Calculated properties

| Crystal | Space group | Method | Result |
|---|---|---|---|
| Ta7Ru6B8 | No. 175 | r2SCAN+rVV10 | theoretical electronic band gap 0.00 eV |
| Bi12CoTa3O28 | No. 1 | r2SCAN | K0 102 GPa |